First-principles data

hydroxylated monoclinic ZrO2(001), with 7.5 bridging OH per nm², after adsorbing 0.9 HF per nm², 1.07 nm² cell by r2SCAN+rVV10 => mean Bader charge (added F bonded to 1 Zr) -0.76 e, mean F-Zr bond length (added F bonded to 1 Zr) 2.001 Å
initially clean GaAs(110) with 6.7 adsorbed HBr molecules per nm², in-plane supercell area: 1.35 nm2 by r2SCAN+rVV10 (remark: a rebuilt layer, which a real surface needn't reach) => mean Bader charge (added Br bonded to 1 Ga) -0.53 e, mean Br-Ga bond length (added Br bonded to 1 Ga) 2.316 Å
β-Si₃N₄(101̄0) surface bearing 4.5 NH₂ and 4.5 NH per nm², with 3.0 HCl per nm² adsorbed, in-plane supercell area: 1.32 nm2 by r2SCAN+rVV10 => mean Bader charge (added H bonded to 1 N) 0.47 e, mean H-N bond length (added H bonded to 1 N) 1.038 Å
initially bare rutile GeO2(110), after adsorbing 8.4 HBr per nm², 1.07 nm² cell by r2SCAN+rVV10 (remark: a rebuilt layer, which a real surface needn't reach; sensitive to the slab's thickness) => mean Bader charge (added Br bonded to 1 Ge) -0.39 e, mean Br-Ge bond length (added Br bonded to 1 Ge) 2.277 Å
initially bare TiN(100), after adsorbing 5.6 S per nm², 0.71 nm² cell by r2SCAN+rVV10 (remark: a rebuilt layer, which a real surface needn't reach) => mean Bader charge (added S bonded to 2 Ti) -0.77 e, mean S-Ti bond length (added S bonded to 2 Ti) 2.366 Å
initially bare Si0.5Ge0.5(100), with buckled dimers (p(2×2)), after adsorbing 6.5 Cl per nm², 1.23 nm² cell by r2SCAN+rVV10 (remark: one random arrangement of the alloy) => mean Bader charge (added Cl bonded to 1 Ge) -0.53 e, mean Cl-Ge bond length (added Cl bonded to 1 Ge) 2.163 Å
fluorinated anatase TiO2(101), with 5.2 terminal F and 5.2 bridging F per nm², after adsorbing 0.9 HF per nm², in-plane supercell area: 1.16 nm2 by r2SCAN+rVV10 => mean Bader charge (added F bonded to 1 H) -0.74 e, mean F-H bond length (added F bonded to 1 H) 0.928 Å
hydroxylated (111) face of MgO with fluorine in place of 1.1 of the original 13.1 bridge-bonded OH groups per square nanometer, in-plane supercell area: 0.92 nm2 by r2SCAN+rVV10 => mean Bader charge (added F bonded to 3 Mg) -0.92 e, mean F-Mg bond length (added F bonded to 3 Mg) 1.995 Å
diamond(100)-(2×1), with one H on each dimer atom, after replacing 15.8 H per nm² by F, in-plane supercell area: 1.01 nm2 by r2SCAN+rVV10 => mean Bader charge (added F bonded to 1 C) -0.65 e, mean F-C bond length (added F bonded to 1 C) 1.347 Å
initially bare Rh(100), after adsorbing 10.5 Cl per nm², 1.15 nm² cell by r2SCAN+rVV10 (remark: its electronic state is in doubt; r2SCAN+rVV10's magnetism here may be an artefact) => mean Bader charge (added Cl bonded to 2 Rh) -0.41 e, mean Cl-Rh bond length (added Cl bonded to 2 Rh) 2.386 Å
restructured a-SiO₂ with OH groups after adsorption of 0.7 HCl molecules per nm², in-plane supercell area: 1.45 nm2 by r2SCAN+rVV10 (remark: a rebuilt layer, which a real surface needn't reach; one patch of a glass that a learned potential made) => mean Bader charge (added H bonded to 1 O) 0.64 e, mean H-O bond length (added H bonded to 1 O) 0.973 Å
clean Pd(111) surface after uptake of 5.1 O atoms/nm², in-plane supercell area: 0.79 nm2 by r2SCAN+rVV10 (remark: a rebuilt layer, which a real surface needn't reach; its electronic state is in doubt; r2SCAN+rVV10's magnetism here may be an artefact) => mean Bader charge (added O bonded to 3 Pd) -0.75 e, mean O-Pd bond length (added O bonded to 3 Pd) 1.965 Å
initially bare Ru(10-10), after adsorbing 6.5 Cl per nm², 0.92 nm² cell by r2SCAN+rVV10 (remark: r2SCAN+rVV10's magnetism here may be an artefact) => mean Bader charge (added Cl bonded to 3 Ru) -0.45 e, mean Cl-Ru bond length (added Cl bonded to 3 Ru) 2.466 Å
(0001) surface of AlN, three quarters of its topmost aluminum atoms capped by OH and the remainder by H₂O, following adsorption of 4.0 HF per square nanometer, in-plane supercell area: 1.00 nm2 by r2SCAN+rVV10 (remark: a rebuilt layer, which a real surface needn't reach; the polar slab has an unscreened field; the starting surface has a lower form) => mean Bader charge (added H bonded to 1 N) 0.41 e, mean H-N bond length (added H bonded to 1 N) 1.029 Å
initially bare ZrN(100), after adsorbing 4.8 I per nm², 0.84 nm² cell by r2SCAN+rVV10 => mean Bader charge (added I bonded to 1 Zr) -0.57 e, mean I-Zr bond length (added I bonded to 1 Zr) 2.786 Å
initially adsorbate-free monoclinic WO₃(001) after uptake of 3.7 HBr per nm², in-plane supercell area: 1.08 nm2 by r2SCAN+rVV10 => mean Bader charge (added H bonded to 1 O) 0.62 e, mean H-O bond length (added H bonded to 1 O) 1.005 Å